MgP2O6 (space group C2/c), C on O's site, site 8f at 0.08 0.11 0.15
functional: r2SCAN with HSE06 band edges
0–0 transition energy for hole capture starting from charge state -1: 4.03 eV
lattice reorganization energy λ (h⁺ capture, initial q = -1): 1.27 eV
mean phonon energy ħω for hole capture at q = -1: 89 meV
lower bound on the Huang–Rhys factor S for hole capture in charge state -1: 14.3
classical NMP hole-capture barrier (initial charge state -1): 1.50 eV
emission peak energy for radiative hole capture in charge state -1: 2.76 eV